First-principles data

* interstitial O near the interfaces of the Hf₀.₅Zr₀.₅O₂/SiO₂ stack on Si(001), in a-SiO₂ at a distance of 0.9 Å from interface 1, where the upper Si(001) surface meets SiO₂, attached to 2 Si when q = +1 and 2 Si when q = -2: DFT (r2SCAN) (remark: one site in one model; its rebonding leaves an atom further out short of a bond; the defect moves or rebonds away from this site; not converged with the cell's size; its depth differs with its charge; the same calculation in HSE06 missed its lab check) effective correlation energy U_eff at charge state -1 -2.08 eV
* first transition state for Si-N bond cleavage in the silicon nitride cluster model Si(NH₂)₃-NH₂ by H₃PO₄ in water, 4 further explicit waters, etchant at 1 mol/L, associative path; at this point: Si-O forms: B3LYP-D4/C-PCM silicon–nitrogen separation along the bond to the leaving group 1.692 Å, imaginary frequency magnitude 49 cm⁻¹, incipient Si–O bond length 3.001 Å, entering group–reaction centre–leaving group angle 80 °
* amorphous indium gallium zinc oxide with an atomic ratio of In:Ga:Zn = 2:3:1, H atom (of a hydroxyl; nearest O at 0.983 and 1.86 Å; its O has Ga at 1.88 Å (which has 4 O), In at 2.17 Å (5 O)) at an O vacancy holding two H (charge +2; as one H on metal and a hydroxyl; the missing O was bonded to 1 In and 2 Ga; nearest metals Ga at 1.9 Å, In at 1.9 Å, Ga at 3.1 Å, Ga at 3.2 Å and Ga at 3.6 Å): DFT (r2SCAN) (remark: such values missed their lab check, which had only other elements; a learned potential made the glass; includes a lasting rearrangement of the glass) ²H quadrupolar coupling constant (C_Q) 0.239 MHz, electric field gradient asymmetry parameter 0.12
* methyl-terminated OSG (SiCOH) with Me/Si = 1.0 (Si₂₂C₂₂O₃₃H₆₆ cell), reaction Si-CH3 + CH3OH → Si-OCH3 + CH4 of one molecule with one Si-CH3 bond, attack on Si bonded to 2 O and 2 C, cleaving one typical 1.86 Å bond to C that carries 3 H and 1 Si, at 110°, 111° and 112° to that bond: r²SCAN+rVV10 (remark: the glass is a bond-switching model) computed Eg(Γ) before the molecule arrives 5.91 eV, computed Γ-point band gap of the supercell in the pre-reaction complex 5.46 eV, computed HOMO–LUMO gap of the transition-state cell at Γ 5.24 eV, computed HOMO–LUMO gap of the product cell at Γ 5.88 eV
* gallium zinc oxide (amorphous, 1 Ga per 5 Zn), Zn atom (bonded to 3 O and 1 H; to 4 O without the defect; 1.71 Å from the defect) (the lower in coupling of 2 such) at an O vacancy holding two H (charge 0; as two H on metals; the missing O was bonded to 1 Ga and 3 Zn; nearest metals Ga at 1.8 Å, Zn at 2.0 Å, Zn at 2.7 Å, Zn at 2.8 Å and Zn at 3.1 Å): DFT (r2SCAN) (remark: such values missed their lab check; a learned potential made the glass) ⁶⁷Zn quadrupolar coupling constant C_Q -13.8 MHz, electric field gradient asymmetry parameter 0.17
* bare tetragonal W2N(001), of the β-Mo2N type, etch step *NH + HF(g) → F (on 1 W) + *NH-H (HF splitting its H-F bond; once the site has reacted with 1 HF), lateral cell area of 1.46 nm²: rev-vdW-DF2//r²SCAN+rVV10 (remark: not checked against measurements; a higher saddle may lie on the way; its electronic state is in doubt; the saddle covers only a later part of the step; the surface is metastable, as it has a lower form) intrinsic barrier from the adsorbed state 0.32 eV, energy of the transition state relative to the isolated reactants -0.35 eV
* gaseous TaF4(SMe), name: tetrafluoro(methanethiolato)tantalum: G0W0@ωB97X-D3(BJ)//ωB97X-D3(BJ) (remark: not checked against measurements) IE of occupied level 1, numbered from the top with degenerate levels merged 10.4 eV, IE of occupied level 2, numbered from the top with degenerate levels merged 11.4 eV, IE of occupied level 3, numbered from the top with degenerate levels merged 13.5 eV, IE of occupied level 4, numbered from the top with degenerate levels merged 14.8 eV, IE of occupied level 5, numbered from the top with degenerate levels merged 14.9 eV, IE of occupied level 6, numbered from the top with degenerate levels merged 15.2 eV
* interstitial indium near the interface between amorphous Al₂O₃ and the underlying amorphous InGa₃Zn₂O₈, depth 1.7 Å in amorphous InGa₃Zn₂O₈ measured from interface 1, bonds to 5 O in the +3 charge state and to 3 O and 1 Zn in the +1 state: hybrid DFT (HSE06) (remark: one site in one model; a metastable level; the glass itself may hold the carrier; includes a wider rearrangement of the stack; not converged with the cell's size; this method missed its lab check) +2/+1 CTL referenced to the VBM of amorphous InGa₃Zn₂O₈ 2.21 eV, conduction band minimum of amorphous InGa₃Zn₂O₈ minus the (+2/+1) charge transition level 0.65 eV, +2/+1 CTL referenced to the VBM of amorphous Al₂O₃ 1.96 eV, conduction band minimum of amorphous Al₂O₃ minus the (+2/+1) charge transition level 3.48 eV